{"formula": "AlN (aluminum nitride)", "case": "complex formed by a substitutional Ca impurity at the Al site and a substitutional Li impurity at the Al site, charge -2, spin 1/2, about Cs symmetry, nucleus: N with 2 Al at 1.83 Å, 1 Li at 2.07 Å and 1 Ca at 2.16 Å, with the most spin", "xc": "PBEsol on HSE06 geometries", "isotropic ¹⁴N hfcc [MHz]": 17.8, "¹⁴N dipolar HFCC A_dip (A∥ = A_iso + 2A_dip) [MHz]": 28.3, "¹⁴N quadrupole coupling constant e²qQ/h [MHz]": 4.51, "net spin within the atom's Voronoi cell [electrons]": 0.616}